Simulation summary

Crystal  Symmetry  System  Method  Remark  Result
interstitial H in amorphous InGaZnO4 of low density (5.24 g/cm³)  -  168-atom sample no. 3  DD-PBE0 + transition-state theory with r²SCAN prefactors  a learned potential made the glass; the activation energy is too high, to judge by measurements  activation energy E$_a$ for diffusion of the defect with charge +1 between 100 and 400 °C 1.21 eV; log10 D$_0$ (cm²/s), q = +1, 100–400 °C -2.4
amorphous SiO2 with 4.1 OH per nm²  -  bis(ethylcyclopentadienyl)ruthenium adsorbed on a full inhibitor layer of CF3COOH (bound by CF3COOH + OH* → C2O2F3* + H2O; 3.4 per nm²), less one molecule per cell,, 1.45 nm² cell, gas at 10 Pa  transition-state theory on optB88-vdW//r²SCAN+rVV10  not checked against measurements; one patch of a glass that a learned potential made; the slab has a lower form; with estimated vibrations  log10 of the fractional coverage of physisorbed or chemisorbed intact molecules in equilibrium with the gas at 250 °C, not counting reactions -4.2
monoclinic HfO2  P21/c  interstitial H next to interstitial H, net spin 1 μB at charge -1 and 0 μB at charge -2, in a metastable form at charge -2  hybrid DFT (HSE06)  one charge is never the lowest (negative U); the pair isn't bound at some charges; one vibration describes it poorly; such values missed their lab check  Huang–Rhys S of the final charge state -1 after a vertical transition at the geometry of charge state -2 22; effective vibrational energy ħΩ of the charge -1 state along the -1/-2 configuration coordinate 119 meV; Huang–Rhys S of the final charge state -2 after a vertical transition at the geometry of charge state -1 51; effective vibrational energy ħΩ of the charge -2 state along the -1/-2 configuration coordinate 40 meV
Ti(OiPr)4 adsorbed on Ru(0001), with a full layer of H in fcc hollows  -  coverage 0.63 per nm², intact  rev-vdW-DF2  not checked against measurements  adsorbate binding energy E$_b$ (more negative = stronger binding) -1.01 eV